| crystal | space group | case | functional | remark | result |
|---|---|---|---|---|---|
| B20 PdAl | - | point defect Mg_Pd, 25% Mg doping | v2-sregTM | - | D(E) averaged from about 0.4 eV below to about 0.4 eV above E_F 0.262 states/eV per atom |
| Sc2MnRh5B2 | P4/mbm | Co substituting for Mn, 1 in 4 | r²SCAN+rVV10 | not the ground state | D(E) averaged from about 0.4 eV below to about 0.4 eV above E_F 0.351 states/eV per atom; spin polarization ratio near the Fermi energy 18.80 %; total spin magnetic moment of the cell 16.31 μ_B; maximum atom-resolved spin moment 4.063 μ_B |
| niobium tungsten aluminum nitride NbW4AlN6 | P3m1, no. 156 | point defect Mo_W (site 4 of 4), 25% Mo doping | optB88-vdW | - | D(E) averaged from about 0.4 eV below to about 0.4 eV above E_F 0.619 states/eV per atom |
| Sc2PdZn5 | P21/m | - | DFT-r2SCAN | - | D(E) averaged from about 0.4 eV below to about 0.4 eV above E_F 0.420 states/eV per atom |
| Fe-Ni compound FeNi7 | P4/mmm, no. 123 | - | DFT-r2SCAN | - | D(E) averaged from about 0.4 eV below to about 0.4 eV above E_F 0.943 states/eV per atom; spin polarization ratio near the Fermi energy -69.91 %; maximum atom-resolved spin moment 3.158 μ_B |
| nickel cobalt telluride NiCo2Te4 | I4_1/amd, no. 141 | - | AM05 | - | D(E) averaged from about 0.4 eV below to about 0.4 eV above E_F 0.530 states/eV per atom |
| Cs2Fe4SbP3 | Amm2, no. 38 | - | DFT-HSE06 | - | D(E) averaged from about 0.4 eV below to about 0.4 eV above E_F 0.520 states/eV per atom |
| hafnium gold nitride Hf3AuN | R-3m, no. 166 | point defect P_N, on 1 of 7 sublattice sites | N12 | - | D(E) averaged from about 0.4 eV below to about 0.4 eV above E_F 0.545 states/eV per atom |
| NiSiGe | P4/mmm, no. 123 | - | DFT-r2SCAN | - | D(E) averaged from about 0.4 eV below to about 0.4 eV above E_F 0.292 states/eV per atom |
| L12 TaCo3 | Pm-3m, no. 221 | point defect Na_Ta, on 1 of 8 sublattice sites | DFT-r2SCAN | - | D(E) averaged from about 0.4 eV below to about 0.4 eV above E_F 1.013 states/eV per atom |
| calcium rhodium phosphide Ca2Rh3P | R-3m, no. 166 | - | DFT-HSE06 | - | D(E) averaged from about 0.4 eV below to about 0.4 eV above E_F 0.358 states/eV per atom |
| Ir-Zn-Ga compound IrZnGa | P-62m, no. 189 | point defect V_Ga^{0}, 27-atom simulation cell | DFT-r2SCAN | - | D(E) averaged from about 0.4 eV below to about 0.4 eV above E_F 0.349 states/eV per atom |
| Zr-Ta-Co compound ZrTaCo4 | F-43m, no. 216 | - | DFT-HSE06 | - | D(E) averaged from about 0.4 eV below to about 0.4 eV above E_F 0.524 states/eV per atom; spin polarization ratio near the Fermi energy 39.12 %; maximum atom-resolved spin moment 1.842 μ_B |
| Ti3Mo2Al2C3 | R3m | neutral Ti vacancy (site 2 of 3), 40-atom cell | DFT-r2SCAN | - | D(E) averaged from about 0.4 eV below to about 0.4 eV above E_F 0.444 states/eV per atom |
| titanium hafnium niobium carbide TiHf2NbC4 | P2/m, no. 10 | point defect V_Nb^{0}, 32-atom simulation cell | DFT-r2SCAN | - | D(E) averaged from about 0.4 eV below to about 0.4 eV above E_F 0.241 states/eV per atom |
| Sr-Ag-Zn-In compound SrAgZn2In | C2, no. 5 | point defect Li_Ag, on 1 of 5 sublattice sites | vdW-DF3-opt2 | - | D(E) averaged from about 0.4 eV below to about 0.4 eV above E_F 0.510 states/eV per atom |